DFT results

crystal, space group, case, theory, remark, result
W on Ga's site with added H near the interface of amorphous SiO2 on amorphous InGaZnO4, -, 0.3 Å into the amorphous InGaZnO4 from interface 1, r2SCAN meta-GGA, one site in one model; the passivant doesn't stay bonded at the defect; an unsure charge correction; its depth differs with its charge; not checked against measurements, "H dissociation energy to interstitial H 6.0 Å into a-InGaZnO4, E_F at the VBM of a-InGaZnO4 0.02 eV; E_bind (> 0 if bound) relative to interstitial H 6.0 Å into amorphous InGaZnO4, E_F at mid-gap (a-InGaZnO4) 0.02 eV"
HfO2, Pca21, "N on O's site next to Ta on Hf's site, in its lowest form at each charge", r2SCAN meta-GGA, the supercell may bias an open shell's anisotropy; not checked against measurements, "lowest principal value of the force dipole tensor at defect charge q = -1, Fermi level at the top of the valence band (positive when it dilates the crystal) -1.5 eV; median eigenvalue of P_ij for q = -1 and E_F = E_v (positive = lattice expansion) 3.8 eV; highest elastic dipole principal value for the defect with charge -1, Fermi level at the top of the valence band (expansion positive) 5.6 eV"